Calculated properties

Within HSE06 ΔSCF on r²SCAN geometries, an O atom (neighbours Ga at 1.92 Å (which has 4 O), Zn at 1.99 Å (4 O), Zn at 2.00 Å (4 O), Zn at 2.01 Å (4 O)) in a-GaZnO (Ga:Zn = 1:2) (defect-free quenched configuration #7) (remark: not checked against measurements; a learned potential made the glass) is found to have an O 1s core-level binding energy shift relative to the O average in the defect-free film of 0.18 eV. An O atom (bonded to N, and to Cu of the surface) of intact adsorbed Co(CO)3(NO) on bare Cu(111) (coverage 1.14 per nm²) was studied in r²SCAN ΔSCF on r²SCAN+rVV10 geometries (remark: not checked against measurements), where its O 1s binding energy shift relative to O bonded to N in gas-phase Co(CO)3(NO) (work function of the adsorbate-free surface added) equals -5.11 eV, its O 1s BE shift, initial-state part (adsorbate-free surface WF added, reference: O bonded to N in gas-phase Co(CO)3(NO)) equals -1.82 eV and its electronic relaxation part of the work-function-corrected oxygen 1s XPS shift vs. O attached to N in Co(CO)3(NO) vapour (Φ of the adsorbate-free surface added) equals -3.29 eV. An O atom (bonded to 2 Si at 1.60 to 1.62 Å with an angle of 123°; 5.4 Å from the defect's centre; 3.3 Å into the amorphous SiO2 from the other interface) at interstitial H (charge -1; 3.5 Å into the amorphous SiO2 from the interface) in a stack of SiO2/4H-SiC(11-20) structure after nitridation was studied in r²SCAN ΔSCF on HSE06 geometries (remark: atoms' shifts narrowly missed their lab check; one small model of the interface), where its XPS binding-energy shift of O 1s from the same atom's defect-free value equals -0.52 eV. Zr on La's site in hexagonal La2O3 [P-3m1] (charge -1, atom: O with 1 Zr at 2.13 Å and 4 La at 2.74 to 2.75 Å, 2.1 Å from the defect) was studied in HSE06 ΔSCF on r²SCAN geometries (remark: such values missed their lab check), where its oxygen 1s core-electron binding energy minus its value at the same site in the defect-free lattice equals 0.30 eV and its O 1s core-level binding energy shift relative to the average over O sites in the perfect crystal equals 0.04 eV. A hydroxyl's O at interstitial H (charge -1; with two electrons trapped on metals) in amorphous InGaZnO_x (In/Ga/Zn molar ratio 1/3/6) was studied in LAK ΔSCF on r²SCAN geometries (remark: a learned potential made the glass; without the cell's charged background, about 0.2 eV higher per unit of positive charge; some sites may ionize in a larger cell; some sites include a lasting rearrangement of the glass; most sites are probably less stable than at charge +1), where its avg. ΔBE(O 1s) (4 sites bonded to 2 Zn, vs. mean O BE of the defect-free film) equals 0.55 eV and its avg. ΔBE(O 1s) (4 sites bonded to 3 Zn, vs. mean O BE of the defect-free film) equals 0.99 eV. Within r²SCAN ΔSCF on HSE06 geometries, an O atom (bonded to 1 O at 1.45 Å and 2 Al at 1.93 to 1.99 Å; 2.8 Å from the defect's centre; 2.2 Å into the amorphous Al2O3 from the interface) at interstitial O (charge 0; 1.4 Å into the amorphous Al2O3 from the interface) in a stack of amorphous InGaZn4O7 capped with amorphous Al2O3 (remark: atoms' shifts narrowly missed their lab check; one small model of the interface; includes a wider rearrangement of the stack; atoms move off their sites) is found to have an O 1s core-level shift with respect to the mean binding energy in the interior of a-Al2O3 without the defect of 2.09 eV. Within HSE06 ΔSCF on r²SCAN geometries, an O atom (neighbours Zn at 2.01 Å (which has 4 O), In at 2.09 Å (5 O), Zn at 2.15 Å (5 O), In at 2.15 Å (5 O); 2.88 Å from the defect) at interstitial H (charge -1; as H on metal; nearest metals In at 1.8 Å, In at 1.9 Å, Zn at 2.8 Å, Ga at 2.9 Å and Zn at 3.2 Å) in amorphous In-Ga-Zn oxide (In:Ga:Zn = 5:1:3) (remark: not checked against measurements; a learned potential made the glass; usually not the lowest form at this charge; without the cell's charged background, about 0.2 eV higher per unit of positive charge) is found to have an O 1s core-level binding energy shift relative to the O average in the defect-free film of -0.39 eV. An O atom (neighbours Ga at 1.87 Å (which has 4 O), Zn at 1.92 Å (4 O), Zn at 1.97 Å (4 O), Zn at 2.06 Å (4 O)) in amorphous InGaZnO_x (In/Ga/Zn molar ratio 1/2/1) (defect-free quenched configuration #7) was studied in LAK ΔSCF on r²SCAN geometries (remark: not checked against measurements; a learned potential made the glass), where its O 1s core-level binding energy shift relative to the O average in the defect-free film equals 0.80 eV.